First-principles data

HSE06 predicts that interstitial H in the near-interface region of a pseudomorphic Al0.5Ga0.5N/GaN(0001) heterostructure (2.4 Å into the Al0.5Ga0.5N from interface 1, the Ga face, (0001), of GaN against Al0.5Ga0.5N, bonded to 1 N at charge +1, bonded to 2 Al + 1 Ga at charge -1, Fermi level at the VBM of GaN, against H2 molecules) (remark: one site in one model; its depth differs with its charge; not checked against measurements) has a formation energy of the +1 charge state of -0.68 eV.
rev-vdW-DF2 gives Ru(CH3CH(CH2)CH3)Cl(CO)3 on the Al termination of RuAl(100) (remark: this method missed its lab check) a formation energy with Ru(s), CH4(g), H2O(g), HCl(g) and H2(g) as reference species of 5.40 eV.
HSE06 predicts that interstitial N2 in amorphous In-Zn-O (In:Zn = 5:1) (averaged over sites bordering voids, Fermi level at the bottom of the conduction band, N2 gas as reference) (remark: a learned potential made the glass; not checked against measurements; without dispersion) has an energy required to form the defect in charge state 0 of 1.34 eV.
r2SCAN+rVV10//rev-vdW-DF2 gives the SiN(CH3)2 adsorbate on the Si termination of TiSi(210) (axis convention b < c < a) (remark: the same calculation in rev-vdW-DF2 missed its lab check) an E_f (vs. CH4(g), NH3(g), SiH4(g), H2(g)) of 1.08 eV.